Calculated properties

Crystal  System  Functional  Remark  O 1s XPS peak position on a binding-energy scale zeroed at the adsorbate-free surface's vacuum level and calibrated with one measured line [eV]  ΔBE(O 1s) vs. the substrate peak [eV]
hydroxylated m-HfO2(-111) slab with 2.3 singly coordinated and 2.3 bridge-bonded OH groups per nm² of surface  surface O atom (bonded to 3 Hf, and to Sn of the adsorbate; 1.1 Å below the adsorbate-free surface's top heavy atom) beside reacted Sn(NMe2)4 (turned into C8H25N4Sn (with H from the slab, on Hf and O)), θ = 0.76 nm⁻²  PBEsol ΔSCF on r2SCAN+rVV10 geometries  its lab check passed, but had no case like this; other products may be lower  535.36  0.01
hydroxylated α-Al2O3(0001), with 15.3 bridging OH per nm²  O atom (bonded to C and Sn; accepting an H bond from O; one of 4 alike) of intact adsorbed Sn(OMe)4, coverage 0.73 per nm²  PBEsol ΔSCF on r2SCAN+rVV10 geometries  its lab check passed, but had no case like this  535.80  1.46
a-SiO2 (4.1 OH/nm²)  surface O atom (bonded to Si; accepting an H bond from N, accepting an H bond from O; 0.1 Å below the adsorbate-free surface's top heavy atom) beside reacted HNEt2 (turned into C4H12N (with H from the slab, with no bond to the surface)), θ = 0.69 nm⁻²  PBEsol ΔSCF on r2SCAN+rVV10 geometries  its lab check passed, but had no case like this; one small patch, and a learned potential made the glass; the surface is metastable, as it has a lower form; other products may be lower  536.29  -1.88